First-principles data

We ran r²SCAN on the (010) face of ZnInGeAs3 (Cm, no. 8) (8.2 Å slab) and found that its mean nearest-neighbour distance is 2.443 Å, its vertical distance between the film's topmost and bottommost nuclei is 6.760 Å and its shortest interatomic distance d_min is 2.359 Å.
We ran GGA-PBEsol on a thin film exposing the (110) face of RhNiAl2 (≈12 Å thick, Al → Ti substitution at the outermost Al sites) and found that its mean nearest-neighbour distance is 2.503 Å, its thickness excluding van der Waals radii is 10.64 Å and its nearest-neighbour distance from a substitution site to the rest of the slab is 2.548 Å.
When the (010) face of Ba2MgAl2As4 (C2/m, no. 12) (4.0 Å slab) is calculated with r²SCAN, the mean nearest-neighbour distance is 2.557 Å, the vertical distance between the film's topmost and bottommost nuclei is 4.244 Å and the shortest interatomic distance d_min is 2.323 Å.
When the (0001) surface of Mg3Ag2Ga4Al2 (P-3m1) (12.2 Å film) is calculated with r²SCAN, the mean nearest-neighbour distance is 2.649 Å, the vertical distance between the film's topmost and bottommost nuclei is 9.853 Å and the shortest interatomic distance d_min is 2.540 Å.
We ran r²SCAN on the (11-20) face of Nb4AlSiC2 (P-6m2, no. 187) (6.3 Å slab) and found that its mean nearest-neighbour distance is 2.230 Å, its vertical distance between the film's topmost and bottommost nuclei is 4.901 Å and its shortest interatomic distance d_min is 2.045 Å.
When a thin film exposing the (001) face of SrPtIn (ca. 14 Å thick, in the ordered crystal's own setting, outermost Pt sites occupied by Ni) is calculated with GGA-PBEsol, the mean nearest-neighbour distance is 2.732 Å, the thickness excluding van der Waals radii is 12.57 Å and the nearest-neighbour distance from a substitution site to the rest of the slab is 2.446 Å.
When the (11-20) face of ordered SrZnGe0.5Sn0.5 (P-6m2, no. 187) (6.7 Å slab) is calculated with r²SCAN, the mean nearest-neighbour distance is 2.748 Å, the vertical distance between the film's topmost and bottommost nuclei is 5.109 Å and the shortest interatomic distance d_min is 2.420 Å.
We ran r²SCAN on the (100) face of LaPt2Zn4 (P4_2/mnm, no. 136) (11.3 Å slab) and found that its mean nearest-neighbour distance is 2.618 Å, its vertical distance between the film's topmost and bottommost nuclei is 10.78 Å and its shortest interatomic distance d_min is 2.451 Å.
We ran r²SCAN on the (101) face of TaNb4Ga3 (I4/mcm, no. 140) (6.8 Å slab) and found that its mean nearest-neighbour distance is 2.672 Å, its vertical distance between the film's topmost and bottommost nuclei is 5.663 Å and its shortest interatomic distance d_min is 2.592 Å.
When the (11-20) face of Zr2GaC (R-3m, no. 166) (4.9 Å slab) is calculated with r²SCAN, the mean nearest-neighbour distance is 2.368 Å, the vertical distance between the film's topmost and bottommost nuclei is 3.175 Å and the shortest interatomic distance d_min is 2.175 Å.
We ran r²SCAN on the (100) surface of YFeIrSi2 (I-4m2) (4.0 Å film) and found that its mean nearest-neighbour distance is 2.454 Å, its vertical distance between the film's topmost and bottommost nuclei is 3.344 Å and its shortest interatomic distance d_min is 2.350 Å.
We ran GGA-PBEsol on a thin film exposing the (100) face of AuAg4In (ca. 13 Å thick, in the ordered crystal's own setting, outermost Ag sites occupied by Pd) and found that its mean nearest-neighbour distance is 2.732 Å, its thickness excluding van der Waals radii is 11.00 Å and its nearest-neighbour distance from a substitution site to the rest of the slab is 2.651 Å.
We ran GGA-PBEsol on the (10-10) face of CaPd2NiGa4 (R-3m, no. 166) (6.0 Å slab) and found that its mean nearest-neighbour distance is 2.513 Å, its vertical distance between the film's topmost and bottommost nuclei is 5.262 Å and its shortest interatomic distance d_min is 2.305 Å.
We ran r²SCAN on the (110) face of ordered W0.5Mo0.5GeSi (P4/mmm, no. 123) (6.9 Å slab) and found that its mean nearest-neighbour distance is 2.542 Å, its vertical distance between the film's topmost and bottommost nuclei is 4.796 Å and its shortest interatomic distance d_min is 2.452 Å.
We ran r²SCAN on the (11-20) surface of Cu3Al (P3m1) (4.0 Å film) and found that its mean nearest-neighbour distance is 2.443 Å, its vertical distance between the film's topmost and bottommost nuclei is 3.013 Å and its shortest interatomic distance d_min is 2.340 Å.
We ran r²SCAN on the (10-10) face of La6RhCo (R-3, no. 148) (9.7 Å slab) and found that its mean nearest-neighbour distance is 2.665 Å, its vertical distance between the film's topmost and bottommost nuclei is 7.729 Å and its shortest interatomic distance d_min is 2.331 Å.